Calculated properties

TM gives orthorhombic AgF2 in Cmce a density of states within about 0.2 eV of the Fermi level of 0.571 states/eV per atom.
LDA predicts that tetragonal AlNiRu2 in P4/mmm has a density of states within about 0.2 eV of the Fermi level of 0.872 states/eV per atom and a mean Fermi velocity of 3.673 10⁵ m/s.
WC predicts that trigonal Al2NbZr3C2 in P3m1 (ε_biax = +2% in the (0001) plane) has a density of states within about 0.2 eV of the Fermi level of 0.376 states/eV per atom, an energy relative to the unstrained cell of 11.02 meV/atom and a mean in-plane stress, positive in tension of 5.185 GPa.
rMS-RPBEl predicts that cubic Co4RuNb in F-43m has a density of states within about 0.2 eV of the Fermi level of 0.952 states/eV per atom, a spin polarisation near the Fermi level of -46.88 % and a largest spin moment on one atom of 1.684 μB.
GGA-PBEsol predicts that Hf2ZrN2 in R3m (at 2.5 GPa) has a density of states within about 0.2 eV of the Fermi level of 0.438 states/eV per atom.
BEEF-vdW predicts that trigonal Ni2Co3 in P-3m1 has a density of states within about 0.2 eV of the Fermi level of 1.120 states/eV per atom, a spin polarisation near the Fermi level of -73.85 % and a largest spin moment on one atom of 1.662 μB.
r²SCAN gives anti-NiAs-type NbN a density of states within about 0.2 eV of the Fermi level of 0.180 states/eV per atom and a mean Fermi velocity of 4.542 10⁵ m/s.
HISS+SOC gives tetragonal Pt3OsY2Si4 in P-4m2 (ε_biax = +2.4% in the (001) plane) a density of states within about 0.2 eV of the Fermi level of 0.225 states/eV per atom.
r²SCAN gives hexagonal NbB2 a density of states within about 0.2 eV of the Fermi level of 0.325 states/eV per atom and a mean Fermi velocity of 8.587 10⁵ m/s.
SCAN+rVV10 predicts that WO3 in P6/mmm (on the lattice of UO3) has a density of states within about 0.2 eV of the Fermi level of 0.121 states/eV per atom.
r²SCAN gives tetragonal ZnCuY4 in P4/mmm a density of states within about 0.2 eV of the Fermi level of 1.146 states/eV per atom.
GGA-PBEsol predicts that Fe2TlS2 in I4/mmm has a density of states within about 0.2 eV of the Fermi level of 0.296 states/eV per atom.
GGA-PBEsol gives Pt2Ge in P63/mmc a density of states within about 0.2 eV of the Fermi level of 0.528 states/eV per atom.
GGA-PBEsol gives monoclinic FeTa4Hf in C2/m a density of states within about 0.2 eV of the Fermi level of 0.971 states/eV per atom, a spin polarisation near the Fermi level of -2.34 % and a largest spin moment on one atom of 0.483 μB.
GGA-PBEsol predicts that tetragonal CSi7 in P-4m2 has a density of states within about 0.2 eV of the Fermi level of 0.060 states/eV per atom.
HSE predicts that monoclinic Nb2Zr2Ge3 in C2/m (ε_biax = +2.25% in the (001) plane) has a density of states within about 0.2 eV of the Fermi level of 0.333 states/eV per atom, an energy relative to the unstrained cell of 13.91 meV/atom and a mean in-plane stress, positive in tension of 5.204 GPa.